Computed values

HSE06 hybrid DFT predicts that Y<sub>3</sub>HfO (Pm-3m, No. 221) has a volume per atom of 22.5 Å3/atom.
MACE-MPA-0 (machine-learned potential) gives Co5NiSi6 (C2/m) a G<sub>VRH</sub> of 48.97 GPa, a Hill-averaged Young's modulus of 137.9 GPa, a polycrystalline Poisson's ratio ν (Hill average) of 0.408, a longitudinal sound velocity v<sub>l</sub> (polycrystalline) of 6.778 km s⁻¹, a transverse elastic wave velocity in the polycrystal of 2.674 km s⁻¹ and a Debye temperature derived from elastic moduli of 411.4 K.